First-principles data

Ti2NAs in R3m was studied in HSE06, where its electronic DOS in a window of about ±0.2 eV centered on the Fermi energy equals 0.144 states/eV per atom.
intermetallic Ag3Cu2(110) in P4mm (film 4.0 angstroms in thickness) was studied in LDA (remark: doubtful), where its electronic DOS in a window of about ±0.2 eV centered on the Fermi energy equals 0.247 states/eV per atom.
The (110) surface of NiAu4 in I4/m (8.9 Å film) was studied in mBEEF, where its electronic DOS in a window of about ±0.2 eV centered on the Fermi energy equals 0.626 states/eV per atom.
Within HISS, Sc4GaGeC2 in P-6m2 is found to have an electronic DOS in a window of about ±0.2 eV centered on the Fermi energy of 0.165 states/eV per atom.
intermetallic CuGaAl in P4/nmm was studied in r²SCAN, where its electronic DOS in a window of about ±0.2 eV centered on the Fermi energy equals 0.264 states/eV per atom.
Within r2SCAN+D3(BJ)-ATM, intermetallic Pt4Ag(10-11) in R-3m (film 4.8 angstroms in thickness) is found to have an electronic DOS in a window of about ±0.2 eV centered on the Fermi energy of 1.261 states/eV per atom.
Within HSE06, the (001) facet of magnesium rhodium germanide MgRh4Ge6 in I-42m (film 13.6 angstroms in thickness) is found to have an electronic DOS in a window of about ±0.2 eV centered on the Fermi energy of 0.237 states/eV per atom.
Within r2SCAN+rVV10, Y3Te2S2(001) in C2/m (film 21.5 angstroms in thickness) is found to have an electronic DOS in a window of about ±0.2 eV centered on the Fermi energy of 0.266 states/eV per atom.
The (110) facet of tungsten ruthenium cobalt silicide WRu3CoSi5 in P4mm (film 6.2 angstroms in thickness) was studied in r²SCAN, where its electronic DOS in a window of about ±0.2 eV centered on the Fermi energy equals 0.577 states/eV per atom.
The (010) surface of Nb8Fe in Fmmm (9.7 Å film) was studied in LDA, where its electronic DOS in a window of about ±0.2 eV centered on the Fermi energy equals 1.080 states/eV per atom.
The (0001) facet of barium molybdenum selenide BaMo3Se3 in P63/m (film 11.2 angstroms in thickness) was studied in HISS, where its electronic DOS in a window of about ±0.2 eV centered on the Fermi energy equals 0.269 states/eV per atom.
Within BEEF-vdW, the (001) facet of barium lanthanum oxide Ba2LaO3 in Immm (film 11.5 angstroms in thickness) is found to have an electronic DOS in a window of about ±0.2 eV centered on the Fermi energy of 0.365 states/eV per atom.
A (110) film of WIr (about 8 Å thick ({100} on the underlying cubic axes)) was studied in r²SCAN, where its electronic DOS in a window of about ±0.2 eV centered on the Fermi energy equals 0.852 states/eV per atom.
Within r²SCAN, the manganese silver sulfide MnAg3S4 in I-42m is found to have an electronic DOS in a window of about ±0.2 eV centered on the Fermi energy of 0.352 states/eV per atom, a spin polarization P close to the Fermi level of 80.05 % and a largest atomic spin magnetic moment of 2.611 Bohr magnetons.
Within SOGGA, the calcium lanthanum selenide Ca4LaSe5 in I4/mmm is found to have an electronic DOS in a window of about ±0.2 eV centered on the Fermi energy of 0.168 states/eV per atom.
Hf2WSi2 in P4/mbm was studied in r2SCAN+SOC, where its electronic DOS in a window of about ±0.2 eV centered on the Fermi energy equals 0.230 states/eV per atom.
Within HSE06, ordered Mg0.5Zn2.5Hf2 in P4/mmm is found to have an electronic DOS in a window of about ±0.2 eV centered on the Fermi energy of 0.297 states/eV per atom.
The (110) facet of vanadium niobium tantalum carbide V2NbTa2C5 in I4/mmm (film 8.7 angstroms in thickness) was studied in r2SCAN+SOC, where its electronic DOS in a window of about ±0.2 eV centered on the Fermi energy equals 0.494 states/eV per atom.
Within r²SCAN, a (0001) thin film of intermetallic Ta5Mo2 (approx. thickness: 13 Å, orientation: {111} (parent cubic basis), substitution: W for outermost Ta) is found to have an electronic DOS in a window of about ±0.2 eV centered on the Fermi energy of 0.904 states/eV per atom.
A (100) film of Pd2Au2Bi (about 14 Å thick (on the ordered crystal's own axes), with Ag for the outermost Au) was studied in PBEsol, where its electronic DOS in a window of about ±0.2 eV centered on the Fermi energy equals 0.514 states/eV per atom.
Within r2SCAN+SOC, the (110) surface of Zr5Ru4Cu in P4/mmm (9.1 Å film) is found to have an electronic DOS in a window of about ±0.2 eV centered on the Fermi energy of 0.756 states/eV per atom.
Within LDA, the (100) facet of barium cobalt germanide BaCo2Ge2 in I4/mmm (film 9.9 angstroms in thickness) is found to have an electronic DOS in a window of about ±0.2 eV centered on the Fermi energy of 0.788 states/eV per atom.
The (001) surface of CaPtGa2 in Cmcm (13.8 Å film) was studied in r2SCAN+SOC (remark: doubtful), where its electronic DOS in a window of about ±0.2 eV centered on the Fermi energy equals 0.446 states/eV per atom.
Within LDA, Hf3ZrC2N2(010) in C2/m (film 8.1 angstroms in thickness) is found to have an electronic DOS in a window of about ±0.2 eV centered on the Fermi energy of 0.325 states/eV per atom.